Computed values

HSE06 run on C12H6N4 in P-1, #2 finished: calculated min. direct gap = 3.54 eV, calculated band gap with SOC = 3.53 eV
r2SCAN run on YAl6 in P4/nbm, #125 finished: Drude plasma energy ħΩ_p = 4.53 eV, rms electron group velocity at EF = 9.03 ×10⁵ m/s, product of resistivity and mean free path = 23.4 ×10⁻¹⁶ Ω m², ħω_p,min = 3.11 eV, maximum Drude plasma frequency = 5.09 eV, ρλ product along the best axis = 19.4 ×10⁻¹⁶ Ω m²